Simulation summary

| Compound | Symmetry | Case | Functional | Remark | Result |
|---|---|---|---|---|---|
| non-crystalline Ga-Zn oxide of metal composition Ga:Zn = 1:2 | - | Zn atom (bonded to 4 O; to 5 O without the defect; 2.70 Å from the defect) at interstitial H (charge -1; as a hydroxyl; nearest metals Zn at 2.2 Å, Zn at 2.4 Å, Zn at 2.4 Å, Zn at 2.4 Å and Zn at 2.7 Å) | HSE06 on r²SCAN geometries | such values missed their lab check; a learned potential made the glass; metals trap two of the electrons, and in HSE06 such forms are almost never as stable as charge +1; includes a lasting rearrangement of the glass | quadrupole coupling C_Q of ⁶⁷Zn -17.4 MHz |
| single Ir impurity in carbon-doped silicon oxide (SiCOH) with 25% CH2 bridging | - | mean over cells' lowest sites | r2SCAN | not checked against measurements; the glass is a bond-switching model; an electronic state is unsure; inside a band | transition level above valence band (+3/+2) -1.00 eV; transition level above valence band (+2/+1) -0.80 eV |
| wurtzite gallium nitride | P63mc | pair made of scandium incorporated on the gallium sublattice and iron incorporated on the gallium sublattice (Sc_Ga–Fe_Ga), charge 0, spin 5/2, about C1 symmetry, nucleus: Sc with 4 N at 2.05 to 2.07 Å, part of the defect, 3.21 Å from the atom with the most spin | DD-PBE0 on HSE06 geometries | - | net spin on the atom (in its Voronoi cell) 0.025 electrons |
| monoclinic zirconia | P21/c | pair made of an oxygen interstitial and titanium incorporated on the zirconium sublattice (O_i–Ti_Zr), charge +1, spin 1/2, about C1 symmetry, nucleus: Zr with 8 O at 2.05 to 2.78 Å, 2.78 Å from the atom with the most spin | r²SCAN on HSE06 geometries | the isotropic part is numerically unsure by about 3 MHz; the isotropic part lacks core polarization; in a test radical the isotropic part was over 25% off the all-electron value | isotropic ⁹¹Zr hyperfine coupling a -3.43 MHz |
| adsorbate-free β-Si3N4(10-10) | - | etch step HBr(g) → Br (on 1 Si) + H (on 1 N) (HBr splitting its H-Br bond, starting over Si and N), 1.32 nm² cell | rev-vdW-DF2//r²SCAN+rVV10 | not checked against measurements; other bonds change too | energy of the same dissociation (from the separated reactants to its lowest product found, which may be bonded otherwise than in the equation) -3.98 eV |
| In-Ga-Zn oxide (amorphous, 1:4:1 metal atomic ratio) | - | Ga atom (bonded to 5 O; 3.03 Å from the defect) at an O vacancy holding two H (charge +2; as one H on metal and a hydroxyl; the missing O was bonded to 2 Ga and 1 Zn; nearest metals Ga at 1.8 Å, Ga at 1.9 Å, Zn at 2.6 Å, Ga at 2.9 Å and Ga at 3.7 Å) | r2SCAN | not checked against measurements; a learned potential made the glass; without the cell's charged background, about 0.2 eV higher per unit of positive charge; with the core hole its sign may differ | initial-state Ga 1s binding-energy shift (relative to its element's mean in the defect-free film) 0.81 eV; initial-state Ga 1s binding-energy shift (relative to the same atom without the defect) 0.47 eV |
| (100) surface of Si0.5Ge0.5 with each dimer capped by OH at silicon and H at germanium, the groups alternating sides along the row | - | surface Ge atom (bonded to H and 2 Ge, and to C of the adsorbate; 1.5 Å below the adsorbate-free surface's top heavy atom) beside reacted hexafluorobutadiene (inserted into a surface Ge-Si bond), coverage 0.82 per nm² | r²SCAN ΔSCF on r²SCAN+rVV10 geometries | its lab check passed, but had no case like this; one random arrangement of the alloy; a 3p hole stands in for the 3d one; other products may be lower | core-level Ge 3d5/2 binding energy (from the vacuum level of the adsorbate-free surface, calibrated to one measured line) 33.95 eV; core-level Ge 3d5/2 binding-energy shift (relative to the substrate's own line) 0.63 eV; initial-state part of the Ge 3d5/2 shift (relative to the substrate's own line) 0.32 eV; final-state (screening) part of the Ge 3d5/2 shift (relative to the substrate's own line) 0.31 eV |
| Cr-doped polar orthorhombic Hf0.5Zr0.5O2 (Pca2₁) with Cr on 18.8% of cation sites and charge-compensating vacancies on 4.69% of O sites | - | stress-free, one quasi-random Hf13Zr13Cr6O61 cell, uniform polarization reversal with oxygen crossing the cation planes, through Pbcm | HSE06 on r²SCAN+rVV10 geometries | not checked against measurements; an electronic state is unsure | switching barrier 224.0 meV per formula unit |
| atomic hydrogen adsorbed on the Si-terminated (110) surface of Mo3Si with 7.4 preadsorbed CH3 per nm² | - | 1.35 nm² cell | r²SCAN+rVV10//rev-vdW-DF2 | the same calculation in rev-vdW-DF2 missed its lab check on clean surfaces; the layer rearranges into a lower form than its reference | formation energy (against H2(g)) -0.31 eV; change in adsorption energy from the clean surface (positive if weaker) -0.16 eV |
| MoOCl4 adsorbed on Mo(110) already carrying 5.3 CO adsorbates per square nanometre | - | 1.12 nm² cell | r²SCAN+rVV10//rev-vdW-DF2 | the same calculation in rev-vdW-DF2 missed its lab check on clean surfaces; a pose with a barely broken bond is lower; an adsorbed state may be short-lived; it may split as it lands | adsorption energy (negative if bound) -5.49 eV; change in adsorption energy from the clean surface (positive if weaker) 1.30 eV |
| adsorbate-free Cu(111) | - | band of the C-H stretch of CH bonded to two C and Ru (5 modes per cell) at the reacting site after the step RuCp2 → Ru(C5H5)* + C5H5*, 0.9 nm² cell | rev-vdW-DF2 | such values missed their lab check in r2SCAN+rVV10; the product may have lower forms | harmonic wavenumber (intensity-weighted mean) 3147 cm-1 |
| In-Ga-Zn oxide (amorphous, 2:1:3 metal atomic ratio) | - | O atom (bonded to 2 In, 1 Ga and 1 Zn; to 1 In, 1 Ga and 1 Zn without the defect; 3.75 Å from the defect) at an O vacancy holding one H (charge +1; as H on metal; the missing O was bonded to 1 Ga and 2 Zn; nearest metals Ga at 1.8 Å, Zn at 1.9 Å, Zn at 2.1 Å, Zn at 2.9 Å and Ga at 3.3 Å) | r2SCAN | not checked against measurements; a learned potential made the glass; without the cell's charged background, about 0.2 eV higher per unit of positive charge; with the core hole its sign may differ | initial-state O 1s binding-energy shift (relative to its element's mean in the defect-free film) 0.08 eV; initial-state O 1s binding-energy shift (relative to the same atom without the defect) 0.07 eV |
| vacant O site near the interface of orthorhombic-phase HfO2(100) on amorphous Al2O3 | - | 0.1 Å into the amorphous Al2O3 from interface 2, at a site bonded to 2 Al + 2 Hf | HSE06 | one site in one model; shallow levels aren't counted; a lower structure may be missing | stable charge with the Fermi level at the VBM of orthorhombic HfO2 2 e; stable charge with the Fermi level at the CBM of orthorhombic HfO2 -2 e |
| reaction Ti(N(CH3)2)3(Cp)* → Ti(cyclo[CCHCHCHCH])(N(CH3)2)3* + H* on Si-terminated C54-TiSi2(111) precovered with 17.6 Ti per nm² | - | 1.82 nm² cell | r²SCAN+rVV10//rev-vdW-DF2 | the same calculation in rev-vdW-DF2 missed its lab check on clean surfaces' barriers; the program warned about an electronic state; the clean surface was searched harder than the layer; it binds differently on the clean surface | energy of the transition state less that on the clean surface, both relative to the gas -3.43 eV |
| zinc blende ZnO co-doped with 4.17% Na and 4.17% In on the cation sites | - | stress-free, one quasi-random Zn44Na2In2O48 cell | r²SCAN+rVV10 | - | mean Bader charge of Zn 1.28 e; mean Bader charge of In 1.81 e; mean Bader charge of Na 0.85 e; mean Bader charge of O -1.28 e |
| metal-insulator-metal stack (monoclinic HfO2(001), TaN(001) electrodes) | - | Hf atom (bonded to 4 O at 1.94 to 2.16 Å and 1 N at 2.02 Å; 2.0 Å from the defect's centre; 2.9 Å into the monoclinic HfO2(001) from the electrode's outer plane) at an O vacancy (2.0 Å into the monoclinic HfO2(001) from the electrode's outer plane) in a stack | r²SCAN ΔSCF | atoms' shifts narrowly missed their lab check; one small model of the interface; the stack has a lower, rebuilt form; atoms move off their sites; a final state screened by an electron from the metal, up to 1 eV under the poorly screened one; the oxide's binding energies are probably too high | difference of the Hf 4f binding energy from that of gaseous HfF4 (the solid's counted from the Fermi level, and the gas's from the vacuum level) -8.95 eV |